Computed values

Within LAK on r²SCAN geometries, an O atom (bonded to 1 In, 1 Ga and 2 Zn; 2.76 Å from the defect) at an O vacancy holding one H (charge -1; as H on metal; the missing O was bonded to 1 In, 1 Ga and 2 Zn; nearest metals Ga at 1.9 Å, Zn at 2.1 Å, In at 2.3 Å, Ga at 2.4 Å and Zn at 2.5 Å) in amorphous InGaZnO4 (cooled at 270 K/ps) (remark: such values missed their lab check; a learned potential made the glass; metals trap two of the electrons, and in HSE06 such forms are almost never as stable as charge +1; the sign means little, as η is near 1) is found to have a ¹⁷O quadrupole coupling C_Q (eQV_zz/h) of -3.15 MHz.
A Si atom (in Cl5Si2; bonded to 2 Cl and Si, and to O of the surface) of reacted Si2Cl6 (split into Cl5Si2 (on O) and Cl (on Si)) on dehydrated a-SiO2 surface carrying free OH groups (1.4 per nm²) alongside strained, exposed Si atoms (0.69 nm⁻² coverage) was studied in PBEsol ΔSCF on r²SCAN+rVV10 geometries (remark: not checked against measurements; one small patch, and a learned potential made the glass; the surface is metastable, as it has a lower form; other products may be lower), where its ΔBE(Si 2p3/2) vs. Si bonded to 3 Cl and Si in Si2Cl6(g) equals -0.66 eV.